LAK run on ordered Hf₀.₅Zr₀.₂₅Ti₀.₂₅O₂ (I4̄2m), neutral O vacancy (4-fold site), 24-atom cell, chemical potentials of the pure elements (remark: doubtful: it includes the strain energy of another functional's geometry) finished: defect formation energy = 5.98 eV
DFT (LDA) run on MnSe (manganese(II) selenide) (Fm3̄m), (001) slab, d_slab = 12.8 Å finished: avg. NN distance r_NN = 2.507 Å, slab thickness d between the centres of the outermost atoms = 10.45 Å, closest atom–atom distance = 2.453 Å
DFT-PBE run on Sr₂Pd₂In (C2/c) finished: DOS within ~0.4 eV of E_F = 0.475 states/eV per atom
DFT-PBEsol run on ordered Mg₀.₅Zn₀.₅SiO₃ (R3), Zn-site Ga, on 1 of 4 sublattice sites (remark: doubtful) finished: maximum spin magnetic moment on a single atom = 0.393 μB